Relaxed structures from a DFT study of these cases:
- B on Si's site with added H near the interface of pseudomorphic Si0.75Ge0.25 on Si(001)
- B on Si's site near the interface of pseudomorphic Si0.75Ge0.25 on Si(001)

They can include metastable forms and reference structures, such as a clean host or a free molecule. Learned potentials proposed many of the starting structures, and made any amorphous part.

A periodic cell (BGe30Si209, charge -1), relaxed in r2SCAN:
240
Lattice="12.174 0 0 0 12.174 0 0 0 32.9198" pbc="T T T"
Si 7.916 0.599 0.692
Si 11.565 1.854 0.697
Si 3.039 3.033 0.715
Si 6.682 4.287 0.694
Ge 10.346 5.475 0.719
Si 1.831 6.685 0.713
Si 5.472 7.926 0.71
Ge 9.123 9.135 0.718
Ge 0.63 10.31 0.695
Si 4.271 11.566 0.719
Ge 0.014 0.026 2.095
Si 3.661 1.216 2.088
Ge 7.311 2.444 2.091
Si 10.97 3.633 2.114
Si 2.409 4.851 2.07
Si 6.107 6.109 2.063
Si 9.752 7.309 2.127
Si 1.232 8.481 2.115
Si 4.859 9.739 2.095
Si 8.474 10.978 2.095
Si 7.912 6.71 3.449
Si 1.865 0.611 3.478
Si 5.471 1.798 3.473
Si 9.164 3.03 3.488
Si 0.605 4.275 3.472
Ge 4.251 5.497 3.45
Si 11.582 7.895 3.486
Si 3.042 9.136 3.476
Si 6.673 10.353 3.473
Ge 10.308 11.568 3.507
Si 7.296 8.516 4.806
Si 10.974 9.71 4.843
Si 2.468 10.974 4.838
Si 6.091 0.004 4.854
Si 9.722 1.244 4.907
Ge 1.213 2.435 4.884
Ge 4.871 3.627 4.891
Ge 8.533 4.879 4.868
Si 0.005 6.078 4.871
Si 3.614 7.319 4.855
Si 7.89 0.642 6.242
Si 1.824 6.683 6.241
Ge 5.481 7.883 6.225
Ge 9.136 9.082 6.22
Ge 0.621 10.367 6.238
Si 4.264 11.614 6.218
Si 11.536 1.826 6.286
Si 3.034 3.048 6.303
Si 6.709 4.253 6.281
Si 10.381 5.467 6.271
Si 3.662 1.223 7.642
Si 7.307 2.442 7.644
Si 2.43 4.878 7.643
Si 6.08 6.051 7.649
Si 9.72 7.252 7.641
Si 1.21 8.499 7.601
Ge 4.883 9.786 7.621
Ge 8.54 10.976 7.635
Si 0.002 0.028 7.66
Si 10.96 3.651 7.658
Si 1.836 0.627 9.01
Si 5.484 1.849 9.009
Si 9.129 3.037 9.024
Si 0.615 4.266 9.023
Si 4.261 5.44 9.015
Si 7.901 6.655 9.003
Ge 11.556 7.918 9.023
Ge 3.006 9.143 9.021
Si 6.712 10.355 9.026
Si 10.378 11.576 9.043
Ge 6.127 0.022 10.412
Si 9.736 1.214 10.391
Si 1.254 2.45 10.381
Si 4.864 3.636 10.412
Si 8.493 4.854 10.385
Si 0.027 6.078 10.406
Ge 3.659 7.268 10.431
Ge 7.308 8.509 10.412
Si 10.956 9.764 10.434
Si 2.379 10.984 10.398
Si 7.969 0.619 11.824
Ge 11.593 1.794 11.769
Si 3.041 3.035 11.795
Si 6.689 4.257 11.774
Ge 10.327 5.527 11.772
Si 1.808 6.676 11.815
Si 5.484 7.885 11.831
Si 9.14 9.163 11.805
Si 0.61 10.342 11.798
Ge 4.223 11.575 11.789
Si 7.321 2.451 13.146
Si 3.593 1.213 13.195
Ge 10.958 3.661 13.193
Si 2.448 4.862 13.165
Si 6.098 6.066 13.177
Si 9.722 7.364 13.187
Si 1.241 8.522 13.156
Ge 4.853 9.72 13.233
Si 8.559 10.964 13.203
Si 0.01 12.136 13.194
Ge 5.472 1.824 14.54
Si 0.649 4.258 14.538
Si 4.264 5.484 14.541
Si 7.914 6.709 14.542
Si 1.818 0.518 14.585
Si 9.095 3.067 14.552
Ge 11.565 8.005 14.578
Si 2.98 9.145 14.618
Si 6.732 10.359 14.565
Si 10.395 11.515 14.586
Ge 9.719 1.21 15.916
Ge 1.217 2.408 15.921
Si 4.867 3.681 15.928
Si 8.521 4.889 15.915
Ge 0.034 6.084 15.931
Si 3.66 7.306 15.912
Si 7.354 8.539 15.918
Si 6.047 12.138 15.937
Si 11.159 9.841 16.089
Si 2.221 10.875 16.067
Si 7.866 0.578 17.301
Si 11.574 1.752 17.328
Si 3.06 3.068 17.3
Si 6.699 4.275 17.278
Si 10.345 5.451 17.294
Si 1.848 6.779 17.32
Si 5.5 7.936 17.263
Si 9.207 9.147 17.264
B 0.608 10.357 17.278
Si 4.179 11.54 17.257
Si 1.154 8.741 18.482
Si 0.07 11.963 18.49
Si 3.651 1.214 18.636
Si 7.299 2.435 18.636
Si 10.965 3.615 18.645
Si 2.431 4.909 18.644
Si 6.089 6.104 18.634
Si 9.753 7.305 18.637
Si 4.858 9.75 18.634
Si 8.527 10.935 18.648
Si 1.793 0.573 19.94
Si 11.609 7.952 19.937
Si 2.992 9.148 19.942
Si 10.4 11.549 19.943
Si 5.476 1.826 19.996
Si 9.131 3.034 19.999
Si 0.61 4.265 19.995
Si 4.264 5.49 19.999
Si 7.92 6.702 19.992
Si 6.691 10.343 19.994
Si 9.764 1.193 21.325
Si 1.212 2.41 21.32
Si 8.523 4.87 21.349
Si 0.01 6.117 21.322
Si 3.627 7.33 21.325
Si 10.955 9.734 21.338
Si 2.442 10.964 21.339
Si 6.093 -0.001 21.354
Si 4.87 3.655 21.353
Si 7.3 8.522 21.358
Si 7.933 0.6 22.698
Si 11.569 1.825 22.702
Si 3.034 3.032 22.694
Si 6.698 4.261 22.713
Si 10.358 5.494 22.692
Si 1.825 6.7 22.705
Si 5.46 7.919 22.699
Si 9.134 9.131 22.71
Si 0.61 10.35 22.699
Si 4.261 11.567 22.71
Si 0.003 0 24.068
Si 3.654 1.219 24.07
Si 7.316 2.429 24.063
Si 10.962 3.661 24.057
Si 2.431 4.864 24.059
Si 6.078 6.092 24.064
Si 9.74 7.305 24.071
Si 1.216 8.527 24.069
Si 4.869 9.742 24.072
Si 8.527 10.955 24.075
Si 1.827 0.611 25.433
Si 5.485 1.824 25.427
Si 9.137 3.047 25.426
Si 0.609 4.263 25.43
Si 4.257 5.473 25.426
Si 7.91 6.696 25.428
Si 11.566 7.915 25.434
Si 3.043 9.133 25.432
Si 6.697 10.347 25.434
Si 10.353 11.568 25.436
Si 6.087 0 26.796
Si 9.743 1.223 26.797
Si 1.219 2.439 26.796
Si 4.873 3.65 26.79
Si 8.519 4.868 26.793
Si 0 6.088 26.797
Si 3.651 7.302 26.79
Si 7.308 8.521 26.796
Si 10.959 9.741 26.799
Si 2.436 10.96 26.796
Si 7.913 0.611 28.158
Si 11.569 1.831 28.163
Si 3.049 3.045 28.157
Si 6.694 4.258 28.159
Si 10.345 5.476 28.157
Si 1.828 6.698 28.158
Si 5.479 7.908 28.152
Si 9.132 9.133 28.161
Si 0.613 10.35 28.16
Si 4.261 11.567 28.162
Si 0.006 0.003 29.523
Si 3.654 1.221 29.527
Si 7.3 2.432 29.526
Si 10.957 3.655 29.531
Si 2.439 4.872 29.521
Si 6.081 6.084 29.521
Si 9.736 7.301 29.52
Si 1.223 8.525 29.523
Si 4.874 9.734 29.515
Si 8.523 10.961 29.524
Si 1.829 0.61 30.892
Si 5.476 1.827 30.898
Si 9.126 3.04 30.89
Si 0.617 4.265 30.888
Si 4.258 5.48 30.895
Si 7.904 6.696 30.881
Si 11.565 7.908 30.876
Si 3.055 9.126 30.886
Si 6.693 10.35 30.884
Si 10.353 11.574 30.883
Si 8.497 4.867 32.239
Si 0.021 6.097 32.247
Si 7.278 8.516 32.242
Si 10.955 9.736 32.222
Si 2.474 10.961 32.241
Si 9.743 1.219 32.261
Si 1.221 2.438 32.256
Si 4.859 3.654 32.264
Si 3.652 7.305 32.267
Si 6.088 12.171 32.259

A periodic cell (BGe30Si209, net moment 1 μB), relaxed in r2SCAN:
240
Lattice="12.174 0 0 0 12.174 0 0 0 32.9198" pbc="T T T"
Si 7.915 0.601 0.691
Si 11.565 1.856 0.696
Si 3.039 3.035 0.714
Si 6.682 4.289 0.693
Ge 10.345 5.477 0.718
Si 1.831 6.687 0.712
Si 5.471 7.928 0.709
Ge 9.123 9.137 0.716
Ge 0.63 10.312 0.694
Si 4.27 11.568 0.718
Ge 0.012 0.029 2.094
Si 3.659 1.219 2.087
Ge 7.309 2.447 2.09
Si 10.969 3.637 2.113
Si 2.407 4.855 2.069
Si 6.106 6.112 2.062
Si 9.75 7.312 2.125
Si 1.23 8.484 2.113
Si 4.857 9.742 2.093
Si 8.472 10.981 2.094
Ge 4.25 5.501 3.449
Si 7.912 6.714 3.448
Si 1.864 0.614 3.476
Si 5.47 1.802 3.471
Si 9.163 3.034 3.486
Si 0.604 4.279 3.471
Si 11.581 7.898 3.484
Si 3.041 9.14 3.474
Si 6.671 10.357 3.471
Ge 10.307 11.572 3.505
Si 7.294 8.522 4.805
Si 10.972 9.715 4.84
Si 2.465 10.979 4.836
Si 6.088 0.009 4.853
Si 9.719 1.249 4.905
Ge 1.21 2.439 4.882
Ge 4.869 3.632 4.89
Ge 8.531 4.883 4.867
Si 0.003 6.084 4.87
Si 3.611 7.325 4.854
Si 7.888 0.647 6.241
Si 1.824 6.688 6.24
Ge 5.48 7.887 6.223
Ge 9.135 9.087 6.218
Ge 0.619 10.372 6.236
Si 4.262 11.619 6.216
Si 11.535 1.831 6.284
Si 3.033 3.053 6.301
Si 6.707 4.258 6.28
Si 10.381 5.472 6.269
Si 3.659 1.228 7.641
Si 7.304 2.448 7.644
Si 2.428 4.883 7.643
Si 6.077 6.057 7.649
Si 9.717 7.258 7.64
Si 1.207 8.506 7.601
Ge 4.88 9.792 7.619
Ge 8.537 10.983 7.634
Si 12.172 0.034 7.658
Si 10.957 3.658 7.658
Si 1.834 0.631 9.008
Si 5.482 1.853 9.007
Si 9.128 3.041 9.022
Si 0.614 4.271 9.022
Si 4.26 5.444 9.014
Si 7.901 6.659 9.002
Ge 11.556 7.922 9.022
Ge 3.007 9.147 9.021
Si 6.711 10.359 9.023
Si 10.378 11.58 9.043
Ge 6.123 0.028 10.411
Si 9.732 1.22 10.391
Si 1.251 2.456 10.382
Si 4.861 3.641 10.413
Si 8.491 4.86 10.386
Si 0.025 6.085 10.408
Ge 3.657 7.274 10.432
Ge 7.306 8.515 10.412
Si 10.954 9.77 10.435
Si 2.376 10.991 10.398
Si 7.968 0.62 11.823
Ge 11.593 1.796 11.768
Si 3.041 3.037 11.794
Si 6.689 4.26 11.773
Ge 10.328 5.528 11.772
Si 1.81 6.679 11.816
Si 5.486 7.887 11.831
Si 9.141 9.165 11.806
Si 0.611 10.345 11.798
Ge 4.224 11.577 11.788
Si 7.317 2.454 13.147
Si 3.589 1.217 13.197
Ge 10.955 3.666 13.196
Si 2.447 4.866 13.167
Si 6.098 6.07 13.18
Si 9.719 7.367 13.19
Si 1.24 8.528 13.16
Ge 4.851 9.724 13.234
Si 8.556 10.967 13.205
Si 0.007 12.142 13.197
Ge 5.473 1.822 14.54
Si 0.651 4.257 14.539
Si 4.266 5.483 14.542
Si 7.916 6.708 14.544
Si 1.82 0.517 14.586
Si 9.095 3.065 14.552
Ge 11.566 8.003 14.579
Si 2.983 9.145 14.62
Si 6.734 10.357 14.568
Si 10.397 11.513 14.588
Ge 9.716 1.211 15.919
Ge 1.216 2.409 15.925
Si 4.866 3.682 15.93
Si 8.521 4.889 15.918
Ge 0.032 6.087 15.934
Si 3.662 7.308 15.916
Si 7.355 8.54 15.922
Si 6.045 12.139 15.938
Si 11.158 9.843 16.095
Si 2.221 10.876 16.071
Si 7.869 0.574 17.303
Si 11.577 1.746 17.329
Si 3.064 3.064 17.302
Si 6.701 4.27 17.279
Si 10.348 5.446 17.296
Si 1.853 6.774 17.322
Si 5.504 7.932 17.266
Si 9.21 9.143 17.267
B 0.614 10.35 17.279
Si 4.183 11.536 17.259
Si 1.154 8.738 18.485
Si 0.068 11.959 18.491
Si 3.651 1.211 18.638
Si 7.298 2.432 18.638
Si 10.964 3.611 18.646
Si 2.431 4.906 18.646
Si 6.09 6.101 18.636
Si 9.754 7.302 18.64
Si 4.859 9.748 18.637
Si 8.527 10.932 18.651
Si 1.796 0.568 19.941
Si 11.612 7.946 19.939
Si 2.996 9.141 19.943
Si 10.403 11.542 19.945
Si 5.478 1.819 19.998
Si 9.133 3.027 19.999
Si 0.613 4.258 19.995
Si 4.267 5.483 20
Si 7.922 6.695 19.993
Si 6.694 10.337 19.996
Si 9.765 1.188 21.325
Si 1.212 2.406 21.321
Si 0.011 6.112 21.322
Si 3.628 7.324 21.326
Si 10.956 9.729 21.339
Si 2.441 10.959 21.339
Si 4.87 3.65 21.354
Si 8.524 4.865 21.35
Si 7.301 8.517 21.359
Si 6.094 12.168 21.355
Si 7.936 0.594 22.699
Si 11.571 1.82 22.703
Si 3.037 3.026 22.695
Si 6.701 4.255 22.713
Si 10.361 5.489 22.693
Si 1.827 6.694 22.705
Si 5.463 7.913 22.699
Si 9.137 9.125 22.71
Si 0.613 10.344 22.7
Si 4.264 11.561 22.71
Si 3.654 1.214 24.069
Si 7.317 2.424 24.063
Si 10.963 3.656 24.057
Si 2.431 4.86 24.059
Si 6.079 6.086 24.064
Si 9.741 7.3 24.07
Si 1.217 8.521 24.068
Si 4.87 9.737 24.072
Si 8.527 10.95 24.075
Si 0.003 12.169 24.068
Si 1.829 0.607 25.433
Si 5.487 1.819 25.426
Si 9.139 3.043 25.426
Si 0.611 4.259 25.43
Si 4.258 5.469 25.426
Si 7.912 6.691 25.428
Si 11.568 7.911 25.434
Si 3.044 9.128 25.432
Si 6.699 10.343 25.434
Si 10.354 11.563 25.436
Si 9.744 1.219 26.797
Si 1.219 2.435 26.796
Si 4.873 3.646 26.789
Si 8.519 4.865 26.792
Si 0 6.085 26.796
Si 3.651 7.299 26.789
Si 7.308 8.517 26.795
Si 10.959 9.737 26.799
Si 2.437 10.956 26.796
Si 6.087 12.17 26.795
Si 7.914 0.609 28.157
Si 11.57 1.829 28.163
Si 3.05 3.043 28.157
Si 6.695 4.255 28.158
Si 10.346 5.473 28.157
Si 1.829 6.695 28.158
Si 5.48 7.906 28.152
Si 9.133 9.13 28.161
Si 0.614 10.348 28.16
Si 4.262 11.565 28.161
Si 0.006 0.001 29.522
Si 3.653 1.22 29.526
Si 7.3 2.431 29.526
Si 10.957 3.654 29.53
Si 2.439 4.871 29.52
Si 6.081 6.082 29.52
Si 9.735 7.3 29.519
Si 1.223 8.523 29.523
Si 4.874 9.733 29.515
Si 8.522 10.96 29.524
Si 1.83 0.611 30.891
Si 5.476 1.828 30.898
Si 9.126 3.04 30.889
Si 0.618 4.265 30.887
Si 4.259 5.48 30.894
Si 7.905 6.696 30.88
Si 11.566 7.908 30.875
Si 3.056 9.126 30.885
Si 6.693 10.35 30.883
Si 10.353 11.574 30.883
Si 8.496 4.868 32.239
Si 0.02 6.098 32.245
Si 7.276 8.517 32.241
Si 10.954 9.737 32.221
Si 2.474 10.962 32.24
Si 9.742 1.219 32.26
Si 1.22 2.439 32.255
Si 4.858 3.655 32.264
Si 3.651 7.305 32.266
Si 6.087 12.172 32.258

A periodic cell (BGe30Si209, charge +1), relaxed in r2SCAN:
240
Lattice="12.174 0 0 0 12.174 0 0 0 32.9198" pbc="T T T"
Si 7.912 0.601 0.69
Si 11.561 1.856 0.695
Si 3.036 3.035 0.714
Si 6.679 4.289 0.693
Ge 10.342 5.476 0.716
Si 1.828 6.686 0.711
Si 5.468 7.928 0.708
Ge 9.119 9.136 0.715
Ge 0.626 10.311 0.693
Si 4.267 11.567 0.717
Ge 0.009 0.03 2.092
Si 3.656 1.221 2.086
Ge 7.306 2.448 2.089
Si 10.966 3.638 2.112
Si 2.404 4.856 2.068
Si 6.103 6.114 2.062
Si 9.748 7.313 2.124
Si 1.227 8.485 2.112
Si 4.854 9.743 2.092
Si 8.469 10.982 2.092
Ge 4.25 5.501 3.448
Si 7.912 6.715 3.447
Si 1.862 0.614 3.475
Si 5.469 1.802 3.47
Si 9.162 3.034 3.485
Si 0.603 4.28 3.47
Si 11.581 7.898 3.483
Si 3.04 9.14 3.473
Si 6.67 10.358 3.47
Ge 10.306 11.572 3.503
Si 7.292 8.524 4.805
Si 10.97 9.717 4.838
Si 2.463 10.98 4.836
Si 6.086 0.011 4.853
Si 9.718 1.251 4.905
Ge 1.209 2.442 4.881
Ge 4.868 3.634 4.89
Ge 8.53 4.886 4.867
Si 0.002 6.086 4.87
Si 3.61 7.327 4.853
Si 7.889 0.648 6.239
Si 1.825 6.69 6.241
Ge 5.481 7.887 6.221
Ge 9.136 9.088 6.217
Ge 0.62 10.373 6.234
Si 4.262 11.62 6.215
Si 11.535 1.832 6.282
Si 3.033 3.053 6.299
Si 6.708 4.259 6.279
Si 10.382 5.473 6.268
Si 3.658 1.231 7.641
Si 7.304 2.451 7.644
Si 2.427 4.886 7.643
Si 6.077 6.06 7.649
Si 9.717 7.261 7.64
Si 1.206 8.51 7.601
Ge 4.879 9.794 7.618
Ge 8.536 10.986 7.633
Si 12.171 0.036 7.657
Si 10.957 3.66 7.658
Si 1.835 0.632 9.007
Si 5.483 1.855 9.006
Si 9.129 3.043 9.021
Si 0.615 4.271 9.021
Si 4.261 5.444 9.014
Si 7.903 6.66 9.002
Ge 11.557 7.923 9.022
Ge 3.01 9.149 9.021
Si 6.714 10.359 9.022
Si 10.38 11.581 9.043
Ge 6.121 0.03 10.411
Si 9.73 1.223 10.393
Si 1.249 2.458 10.383
Si 4.86 3.643 10.415
Si 8.49 4.863 10.387
Si 0.025 6.087 10.409
Ge 3.655 7.277 10.433
Ge 7.305 8.518 10.413
Si 10.952 9.772 10.437
Si 2.374 10.995 10.4
Si 7.968 0.619 11.823
Ge 11.594 1.797 11.768
Si 3.041 3.036 11.794
Si 6.689 4.261 11.774
Ge 10.329 5.529 11.772
Si 1.81 6.68 11.817
Si 5.488 7.887 11.831
Si 9.142 9.165 11.807
Si 0.611 10.346 11.799
Ge 4.226 11.577 11.789
Si 7.314 2.455 13.147
Si 3.586 1.219 13.199
Ge 10.952 3.669 13.198
Si 2.446 4.868 13.169
Si 6.096 6.073 13.182
Si 9.716 7.369 13.192
Si 1.238 8.531 13.163
Ge 4.848 9.726 13.235
Si 8.552 10.969 13.207
Si 0.003 12.145 13.199
Ge 5.473 1.821 14.54
Si 0.651 4.256 14.538
Si 4.265 5.483 14.542
Si 7.916 6.707 14.545
Si 1.82 0.515 14.587
Si 9.095 3.062 14.552
Ge 11.566 8.001 14.579
Si 2.985 9.144 14.621
Si 6.735 10.355 14.569
Si 10.397 11.511 14.59
Ge 9.709 1.211 15.921
Ge 1.21 2.411 15.927
Si 4.861 3.682 15.931
Si 8.515 4.889 15.919
Ge 0.027 6.087 15.937
Si 3.659 7.309 15.919
Si 7.351 8.539 15.924
Si 6.039 12.138 15.939
Si 11.151 9.844 16.099
Si 2.217 10.877 16.074
Si 7.866 0.57 17.304
Si 11.575 1.742 17.329
Si 3.062 3.06 17.302
Si 6.698 4.267 17.279
Si 10.345 5.443 17.296
Si 1.852 6.77 17.323
Si 5.503 7.929 17.267
Si 9.208 9.139 17.27
B 0.614 10.344 17.278
Si 4.182 11.533 17.261
Si 1.147 8.736 18.486
Si 0.061 11.956 18.491
Si 3.644 1.209 18.64
Si 7.291 2.43 18.639
Si 10.957 3.609 18.647
Si 2.425 4.903 18.648
Si 6.084 6.099 18.637
Si 9.747 7.3 18.642
Si 4.853 9.746 18.639
Si 8.52 10.931 18.652
Si 1.791 0.564 19.942
Si 11.608 7.941 19.939
Si 2.993 9.135 19.943
Si 10.4 11.538 19.946
Si 5.474 1.815 19.999
Si 9.129 3.022 20
Si 0.609 4.253 19.995
Si 4.264 5.479 20.001
Si 7.918 6.69 19.994
Si 6.691 10.333 19.998
Si 9.758 1.185 21.326
Si 1.205 2.402 21.321
Si 0.004 6.108 21.322
Si 3.621 7.321 21.327
Si 10.949 9.726 21.34
Si 2.433 10.955 21.339
Si 4.863 3.647 21.354
Si 8.517 4.862 21.351
Si 7.294 8.513 21.359
Si 6.087 12.166 21.356
Si 7.931 0.59 22.699
Si 11.567 1.815 22.703
Si 3.031 3.022 22.695
Si 6.695 4.25 22.713
Si 10.356 5.484 22.693
Si 1.822 6.689 22.706
Si 5.458 7.908 22.7
Si 9.132 9.12 22.711
Si 0.608 10.339 22.7
Si 4.259 11.557 22.709
Si 3.646 1.21 24.069
Si 7.309 2.421 24.063
Si 10.955 3.653 24.057
Si 2.423 4.856 24.059
Si 6.071 6.083 24.064
Si 9.733 7.297 24.071
Si 1.209 8.518 24.069
Si 4.861 9.734 24.071
Si 8.52 10.947 24.075
Si 12.169 12.165 24.068
Si 1.823 0.603 25.433
Si 5.481 1.815 25.426
Si 9.133 3.039 25.426
Si 0.605 4.255 25.43
Si 4.252 5.465 25.426
Si 7.905 6.688 25.428
Si 11.561 7.907 25.434
Si 3.038 9.124 25.432
Si 6.692 10.339 25.434
Si 10.349 11.559 25.436
Si 9.736 1.217 26.796
Si 1.212 2.432 26.795
Si 4.866 3.643 26.789
Si 8.512 4.862 26.792
Si 12.167 6.082 26.796
Si 3.643 7.296 26.789
Si 7.3 8.515 26.794
Si 10.952 9.735 26.799
Si 2.429 10.953 26.796
Si 6.079 12.168 26.795
Si 7.908 0.606 28.157
Si 11.564 1.826 28.163
Si 3.044 3.04 28.157
Si 6.689 4.252 28.158
Si 10.34 5.471 28.157
Si 1.823 6.693 28.158
Si 5.474 7.904 28.152
Si 9.126 9.128 28.16
Si 0.608 10.345 28.16
Si 4.256 11.562 28.161
Si 0 0 29.522
Si 3.647 1.219 29.526
Si 7.293 2.429 29.525
Si 10.95 3.652 29.53
Si 2.433 4.87 29.519
Si 6.074 6.081 29.519
Si 9.729 7.299 29.518
Si 1.216 8.522 29.522
Si 4.867 9.732 29.514
Si 8.516 10.958 29.523
Si 1.825 0.609 30.891
Si 5.471 1.826 30.898
Si 9.121 3.038 30.889
Si 0.613 4.263 30.886
Si 4.254 5.478 30.893
Si 7.9 6.695 30.879
Si 11.561 7.907 30.875
Si 3.051 9.124 30.885
Si 6.688 10.349 30.883
Si 10.348 11.572 30.882
Si 8.491 4.867 32.238
Si 0.015 6.098 32.245
Si 7.271 8.517 32.24
Si 10.948 9.737 32.22
Si 2.468 10.961 32.24
Si 9.738 1.219 32.259
Si 1.215 2.44 32.255
Si 4.853 3.655 32.263
Si 3.646 7.305 32.265
Si 6.081 12.172 32.257
